Relaxed structures from a DFT study of a Si vacancy near the interface of Si3N4 on Si(001)

They can include metastable forms and reference structures, such as a clean host or a free molecule. Learned potentials proposed many of the starting structures, and made any amorphous part.

A periodic cell (H36N144Si325, charge -1, net moment 1 μB), relaxed in HSE06:
505
Lattice="11.5491 11.5491 0 -11.5491 11.5491 0 0.5542 0.4135 28.1478" pbc="T T T"
Si -4.983 8.944 0.022
Si 6.557 8.949 0.03
N -4.698 15.086 0.014
N 6.861 15.081 0.043
N -0.145 5.033 0.081
N -5.011 10.631 0.103
N 6.562 10.635 0.136
N -0.149 16.565 0.132
H 0.047 6.018 0.215
H 0.074 17.54 0.283
N -7.52 15.516 0.42
N -7.4 11.811 0.54
N 4.042 15.505 0.486
N 4.155 11.764 0.585
Si -1.847 11.971 0.826
Si 9.705 12.017 0.808
Si -1.619 4.539 0.963
Si -1.826 8.436 0.958
Si -1.639 16.1 0.995
Si -1.829 20.036 0.951
Si 2.475 3.491 1.113
Si -9.005 11.548 1.207
Si 2.488 15.023 1.166
Si -5.926 15.358 1.188
Si 5.644 15.351 1.227
Si 2.552 11.517 1.257
Si 2.824 19.268 1.345
Si 2.822 7.72 1.352
Si -5.919 11.416 1.384
Si 5.643 11.406 1.421
Si -6.327 7.827 1.549
Si 5.217 7.83 1.557
Si -1.583 2.366 2.225
Si -1.588 13.899 2.226
Si 2.122 5.658 2.349
Si -1.785 6.359 2.375
Si 2.127 17.209 2.363
Si -1.775 17.941 2.381
Si -5.66 5.803 2.522
Si -1.918 10.167 2.489
Si 9.631 10.204 2.485
Si -5.664 17.348 2.509
Si 2.167 9.629 2.593
Si -9.383 9.652 2.557
Si -5.565 13.466 2.555
Si 5.99 13.458 2.585
Si -9.281 13.374 2.68
Si 2.274 13.355 2.718
Si -5.838 9.682 2.916
Si 5.717 9.669 2.939
Si 0.177 6.029 3.709
Si -3.522 13.692 3.72
Si 8.034 13.693 3.733
Si 0.183 17.588 3.716
Si 0.206 2.135 3.788
Si -3.672 6.025 3.785
Si 0.1 9.86 3.779
Si 0.202 13.682 3.798
Si -3.673 17.582 3.777
Si 0.103 21.419 3.763
Si 3.967 5.752 3.888
Si 3.97 17.305 3.898
Si -3.73 9.824 3.951
Si 7.827 9.829 3.957
Si -7.406 13.468 4.041
Si 4.149 13.463 4.072
Si -7.712 9.726 4.208
Si 3.842 9.71 4.232
Si -3.625 4.052 5.133
Si 0.178 4.081 5.128
Si -3.614 15.603 5.123
Si 0.184 15.638 5.129
Si 0.167 19.463 5.149
Si 0.168 0.205 5.194
Si -3.696 7.866 5.246
Si 0.17 7.899 5.152
Si 7.851 7.865 5.249
Si -3.652 11.796 5.222
Si 0.168 11.753 5.203
Si 7.893 11.795 5.232
Si 3.953 7.673 5.325
Si -7.499 15.455 5.302
Si 4.049 15.459 5.317
Si 3.95 19.24 5.313
Si 4.002 11.645 5.499
Si -7.542 11.658 5.483
Si -1.731 4.015 6.537
Si -1.718 15.574 6.537
Si 2.069 4.002 6.571
Si -5.62 7.816 6.598
Si -1.738 7.83 6.56
Si 2.028 7.812 6.624
Si 5.931 7.805 6.611
Si -1.738 11.701 6.605
Si 9.809 11.695 6.604
Si -5.524 15.549 6.563
Si 6.018 15.548 6.58
Si 2.068 15.551 6.584
Si -1.743 19.382 6.562
Si 2.026 19.375 6.616
Si -9.53 11.727 6.686
Si -5.534 11.709 6.676
Si 2.016 11.719 6.702
Si 6.006 11.693 6.685
Si -1.758 2.097 7.943
Si -1.736 5.913 7.942
Si -1.725 13.66 7.94
Si 2.048 2.119 7.993
Si -5.577 5.911 7.962
Si 2.065 5.896 7.974
Si -5.571 9.732 7.971
Si -1.731 9.74 7.958
Si 2.075 9.731 7.99
Si 5.965 9.719 7.987
Si 5.958 13.643 7.982
Si -5.561 13.661 7.98
Si 2.046 13.664 8.008
Si -5.573 17.442 7.968
Si -1.739 17.471 7.95
Si 2.061 17.461 7.969
Si -1.752 21.288 7.965
Si 2.074 21.294 7.977
Si 0.139 2.108 9.347
Si -3.661 5.915 9.318
Si 0.164 5.89 9.341
Si 4.025 5.904 9.3
Si -7.52 9.744 9.306
Si -3.656 9.712 9.335
Si 4.022 9.722 9.33
Si 4.011 13.648 9.326
Si 7.865 13.607 9.334
Si -7.523 13.656 9.299
Si -3.634 13.662 9.33
Si -3.662 17.458 9.336
Si 0.165 17.45 9.344
Si 4.02 17.482 9.293
Si 0.169 21.262 9.35
Si 0.178 9.702 9.368
Si 7.87 9.695 9.359
Si 0.153 13.64 9.38
Si -7.51 11.691 10.609
Si -3.637 11.695 10.616
Si 4.014 11.671 10.639
Si 11.718 11.686 10.627
Si 0.17 4.012 10.739
Si 4.027 4.009 10.693
Si -3.654 7.799 10.738
Si 4.024 7.784 10.72
Si 7.835 11.65 10.675
Si 0.199 11.661 10.675
Si 7.847 15.543 10.674
Si -3.658 15.571 10.738
Si 0.175 15.571 10.743
Si 4.009 15.589 10.678
Si 0.179 19.339 10.75
Si 4.036 19.374 10.708
Si 0.185 7.767 10.756
Si -3.697 19.331 10.764
Si -5.572 11.718 11.943
Si -1.794 3.991 12.021
Si -1.733 11.618 11.99
Si 5.888 11.642 12.046
Si 9.794 11.628 11.964
Si -9.436 11.707 11.953
Si 2.133 11.654 12.036
Si 5.916 15.588 12.047
Si 2.131 4.015 12.085
Si 2.127 7.738 12.127
Si -5.597 7.814 12.102
Si -1.741 7.76 12.121
Si -5.614 15.574 12.083
Si -1.731 15.572 12.105
Si 2.123 15.595 12.083
Si -1.761 19.309 12.105
Si 2.128 19.352 12.114
Si 5.908 7.758 12.155
Si -5.516 9.834 13.326
Si -5.622 13.605 13.349
Si -1.705 13.556 13.289
Si 2.171 13.623 13.34
Si 5.875 13.625 13.325
Si 9.805 13.565 13.252
Si 2.09 21.37 13.335
Si -1.703 9.729 13.41
Si 2.094 9.709 13.4
Si 9.79 9.732 13.358
Si -9.389 13.595 13.351
Si -1.809 5.816 13.493
Si 5.865 9.718 13.465
Si 5.917 17.447 13.541
Si 2.142 5.835 13.602
Si 5.876 5.844 13.618
Si -1.747 17.441 13.575
Si 2.151 17.453 13.582
Si 7.855 13.543 14.517
Si 0.18 1.967 14.575
Si -7.476 9.985 14.574
Si -3.639 13.489 14.571
Si 0.23 13.516 14.608
Si -3.617 9.711 14.749
Si 7.865 9.713 14.696
Si 0.165 21.3 14.709
Si 0.117 5.779 14.818
Si 0.204 9.602 14.782
Si -7.503 13.676 14.79
Si 4.025 13.67 14.803
Si -3.719 5.837 14.928
Si 3.922 9.684 14.88
Si -3.705 17.34 14.94
Si 0.211 17.471 14.948
Si 4.064 17.48 15.056
Si 4.01 5.831 15.186
Si 7.75 11.713 15.924
Si -7.379 8.197 15.98
Si 0.453 11.626 15.999
Si -3.5 11.681 16.03
Si 11.631 11.692 16.013
Si 0.168 3.739 16.054
Si 0.449 7.659 16.114
Si 7.897 7.835 16.132
Si 3.785 11.704 16.08
Si -7.473 11.782 16.131
Si -3.633 15.22 16.097
Si 7.865 15.268 16.064
Si 0.174 15.354 16.061
Si -3.66 7.84 16.225
Si 0.344 19.508 16.234
Si 4.105 7.886 16.486
Si 4.041 15.425 16.486
Si -7.535 15.29 16.56
N 2.106 11.793 16.696
H 9.667 9.792 17.111
H -1.599 9.642 17.201
Si -1.752 3.132 17.262
Si -1.58 8.131 17.308
Si 9.637 12.209 17.255
Si -1.69 14.636 17.307
Si -1.724 19.855 17.305
Si -5.422 11.673 17.404
Si 5.875 11.697 17.393
Si -9.539 11.784 17.377
Si -1.541 12.137 17.365
Si 2.394 20.226 17.391
Si -5.579 8.504 17.469
Si 6.127 8.493 17.514
Si -5.356 14.736 17.644
Si 6.158 14.773 17.634
Si 1.903 15.094 17.613
Si 1.824 3.315 17.702
N 3.47 7.681 18.142
Si 2.158 12.76 18.13
H 0.881 8.548 18.169
N -5.421 10.105 18.185
N 6.138 10.141 18.158
N -9.426 10.248 18.245
N 1.631 1.646 18.441
N 6.219 13.106 18.448
N -5.241 13.088 18.472
N 2.782 18.992 18.563
N -1.736 4.007 18.84
H -5.175 6.638 18.808
N -5.88 7.366 18.751
N 1.343 4.582 18.866
N 6.059 7.436 18.905
Si 2.006 8.05 18.924
H -4.662 10.049 18.88
H 6.861 10.188 18.883
N -1.746 15.525 18.873
N -4.882 15.856 18.937
N 6.649 15.889 18.938
H 0.052 18.768 18.898
N 1.335 16.077 19.004
H 6.887 6.949 19.21
N 1.07 11.998 19.199
N 4.09 5.237 19.346
Si 4.505 6.931 19.366
Si 9.934 11.159 19.368
Si 4.19 18.401 19.422
N -0.402 21.452 19.431
N 4.02 16.67 19.455
Si -3.309 4.068 19.645
Si -1.681 8.626 19.64
Si -1.642 11.083 19.569
Si 1.366 18.91 19.552
Si -1.704 20.275 19.615
Si -0.19 4.296 19.697
Si -3.317 15.611 19.677
N -0.403 9.833 19.799
Si -0.232 15.743 19.757
Si 1.258 21.723 19.775
Si 0.777 1.392 19.995
Si 2.456 5.255 20.041
N -2.874 9.936 20.009
N 2.363 9.318 20.11
N 8.769 10.082 20.108
Si 1.145 10.478 20.127
Si -6.191 15.898 20.147
N 1.838 6.883 20.21
N 10.672 12.433 20.177
Si -5.142 13.283 20.217
Si 6.394 13.263 20.206
Si 5.381 15.875 20.193
H 10.052 13.219 20.332
Si 2.478 16.489 20.287
N 1.651 20.316 20.549
N 0.484 2.95 20.583
Si 0.371 12.709 20.624
N 7.822 14.174 20.586
N -1.28 12.245 20.741
N -3.734 14.199 20.662
N -6.46 14.31 20.683
N 5.105 14.29 20.726
N 0.373 14.385 20.675
N -9.957 11.575 20.777
N 1.751 17.923 20.843
H -7.55 10.339 20.876
H -1.944 12.993 20.91
N -2.305 7.721 20.999
H -5.458 8.733 21.014
H 6.161 8.802 20.981
N -2.242 19.334 20.991
N -3.123 5.036 21.068
N 4.219 7.305 21.123
H 3.874 10.351 21.055
N -3.166 16.634 21.08
N -0.533 5.129 21.218
N -0.591 16.633 21.244
N 4.166 18.748 21.195
Si 2.684 8.055 21.269
N -5.57 12.16 21.494
N 5.998 12.157 21.519
Si 2.593 19.312 21.533
H -5.024 5.828 21.602
Si -3.232 9.184 21.563
Si 8.36 9.254 21.595
N 1.232 11.48 21.574
N -5.829 16.71 21.631
H -5.045 17.348 21.62
N 2.92 4.668 21.663
Si -1.937 6.148 21.675
N -4.956 9.261 21.725
N 6.635 9.294 21.736
N 5.793 16.684 21.666
Si -1.946 17.723 21.676
N 3.089 15.964 21.835
N -7.568 10.479 21.886
Si -0.304 3.516 21.97
Si 8.303 15.136 21.968
Si -3.279 15.197 22.021
Si 4.235 5.845 22.133
N 3.989 10.524 22.055
Si -6.679 13.388 22.132
Si -0.32 15.104 22.071
Si -8.907 11.565 22.2
Si 4.897 13.38 22.181
Si 4.294 17.282 22.22
N -1.755 2.792 22.343
Si -5.851 10.624 22.287
Si 5.717 10.636 22.329
N -8.403 13.238 22.279
N 3.187 13.191 22.419
N -1.787 14.433 22.437
H -0.075 8.859 22.458
Si 2.655 11.553 22.537
H 0.053 20.301 22.456
Si 2.48 3.267 22.671
H 11.013 11.586 22.794
N 2.325 8.287 22.892
H -0.424 11.442 22.893
Si 2.508 14.71 22.866
N -0.293 8.005 22.956
N -0.23 19.529 23.045
N 0.826 3.126 23.145
N 2.42 19.676 23.116
N -2.6 9.551 23.198
N 8.98 9.565 23.226
N 0.817 14.641 23.229
N -2.245 6.405 23.418
N -2.259 17.986 23.413
N -3.605 15.395 23.733
N 8.006 15.36 23.683
Si 1.105 7.512 23.766
Si -1.753 8.092 23.8
N -9.451 10.915 23.782
N 10.887 11.556 23.803
N -6.122 13.592 23.789
N 5.446 13.597 23.848
Si -1.723 19.658 23.816
N 4.207 6.056 23.857
N -0.638 11.49 23.888
N -3.317 12.525 23.863
N 8.235 12.521 23.879
Si -2.468 14.012 23.932
Si 9.132 13.983 23.876
N 4.225 17.512 23.93
Si 1.121 19.024 23.941
N 1.384 5.878 23.988
N 6.092 10.843 24.035
N -5.482 10.852 23.994
N 2.218 10.926 24.098
N 1.373 17.385 24.138
N 3.112 3.624 24.219
H 4.45 7.934 24.204
Si -2.319 11.089 24.169
Si 9.231 11.102 24.186
Si 2.682 9.277 24.289
H 4.416 19.512 24.254
Si 2.669 20.87 24.293
H 0.605 5.386 24.413
Si -4.958 12.459 24.434
N 3.067 15.104 24.416
Si -3.152 5.319 24.469
Si 6.603 12.455 24.475
Si -3.165 16.91 24.483
H 0.613 16.881 24.584
Si 2.827 5.276 24.674
N 4.303 8.83 24.66
N -7.254 8.873 24.687
Si 0.471 2.82 24.77
Si -10.752 11.602 24.755
Si 2.835 16.783 24.779
N -4.501 6.289 24.891
Si 0.791 11.554 24.886
Si 0.43 14.329 24.858
N -4.511 17.888 24.878
N -1.229 2.56 25.022
Si 5.474 5.705 24.966
Si -7.109 14.395 24.991
Si 5.495 17.192 25.031
N -1.278 14.106 25.082
Si 4.454 14.35 25.095
N 1.389 8.448 25.214
Si -5.985 9.804 25.277
Si 5.554 9.777 25.284
N 1.407 20.061 25.309
N 1.306 1.556 25.489
N -1.451 8.412 25.523
N -1.445 19.983 25.538
N 1.247 13.072 25.602
N -6.342 15.741 25.716
N 0.415 4.164 25.831
N -2.767 10.841 25.839
N 5.225 15.697 25.811
N 8.806 10.852 25.862
N 0.395 15.669 25.924
N -2.44 4.873 26.009
N -2.436 16.478 26.016
N 0.334 22.331 26.133
Si -1.208 3.75 26.218
Si 0.127 9.016 26.235
N 0.322 10.697 26.22
N -4.966 12.595 26.179
N 6.574 12.569 26.217
Si 0.109 20.651 26.237
N -4.566 8.843 26.278
N 6.984 8.85 26.285
Si -2.724 9.234 26.339
Si 8.818 9.239 26.349
N -7.63 13.343 26.269
N 3.913 13.275 26.333
Si -1.247 15.313 26.262
N 2.807 5.366 26.423
Si -4.77 7.077 26.441
Si 6.759 7.089 26.44
N 5.176 6.551 26.535
N -6.799 10.631 26.495
N 4.764 10.566 26.54
N 2.815 16.91 26.522
N 5.202 18.074 26.574
Si -9.244 13.314 26.908
Si 4.43 5.087 27.019
H 4.014 10.046 26.971
H -7.511 10.094 26.967
Si -3.552 11.936 27.024
Si 8 11.945 27.048
Si -6.518 12.239 26.965
Si 5.032 12.176 27.012
Si 2.298 13.273 26.979
Si 1.417 4.616 27.114
Si 4.444 16.626 27.091
Si 1.42 16.133 27.187
H -1.203 3.251 27.597
H -1.331 14.81 27.635
Si -2.968 5.074 27.674
N -3.748 6.583 27.687
Si -2.978 16.648 27.684
N -3.789 18.139 27.7
Si 0.442 22.67 27.813
N 2.054 3.226 27.903
Si 0.456 11.028 27.885
N -2.503 12.843 27.91
N 9.033 12.89 27.91
N -2.698 9.001 28.047
N 0.079 9.175 28.03
N -9.518 11.932 27.967
N 2.03 11.883 28.028
N 2.067 14.743 27.964
N 0.045 20.847 28.002
H -3.148 7.31 28.059
H 3 8.312 28.069
N 8.841 8.995 28.054
H -3.804 14.535 28.11
H 7.756 14.529 28.135
H -3.187 18.872 28.067
H 2.998 19.844 28.061
